Computed values

Crystal; Space group; Case; Method; Remark; Local spin population from Voronoi analysis [electrons]
diamond cubic Si; Fd-3m; As on Si's site next to Zn on Si's site, charge +1, spin 1, about C3v symmetry, nucleus: Si with 4 Si at 2.35 to 2.37 Å, 3.86 Å from the atom with the most spin, mean of 6 alike; DD-PBE0 on HSE06 geometries; "the ground state is unsure; probably depends on the cell's size"; 0.035